Computed values

Formula & Space group & Case & Theory & Remark & Integrated spin magnetization in the atom's Voronoi volume [electrons] \\
\hline
monoclinic HfO$_{2}$ & P2$_{1}$/c, monoclinic & S substitutional on O next to an interstitial Cu atom (S$_\text{O}$–Cu$_\text{i}$), charge 0, spin 1/2, on the O site with 3 Hf at a mean 2.08 Å, about C1 symmetry, nucleus: Hf with 7 O at 2.08 to 2.28 Å and 1 Cu at 2.65 Å, 2.65 Å from the atom with the most spin & PBEsol on HSE06 geometries & this charge is never the stable one & 0.142 \\